Simulation summary

[DD-r2SCAN] rock-salt magnesium oxide, Nb substitutional on Mg (NbMg), spin state with total moment 1 μB for defect charge +2 and 2 μB for defect charge +1 (remark: such values missed their lab check): vertical emission energy if radiative (electron capture at charge +2) = 2.69 eV, vertical photoionization energy (electron release from charge +1) = 5.40 eV, vertical emission energy if radiative (hole capture at charge +1) = 3.22 eV, vertical photoionization energy (hole release from charge +2) = 5.94 eV
[DFT-LDA] La,Cl-codoped polar orthorhombic ZrO2 (Pca2₁) with La on 6.25% of cation sites and Cl on 3.12% of anion sites, σ = 0, Zr30La2O62Cl2 SQS (one configuration), monodomain, direction 1 = longest axis, direction 3 = +P defined from the fluorite structure (remark: not checked against measurements): piezoelectric constant e33 = -2.05 C/m², piezoelectric constant e31 = -1.33 C/m², piezoelectric constant e32 = -1.78 C/m², piezoelectric constant e15 = -0.18 C/m², piezoelectric constant e24 = 0.68 C/m²